Calculated properties

CSn7 (P-43m) was studied in LDA, where its N(E) within ~0.4 eV of EF equals 0.354 states/eV per atom.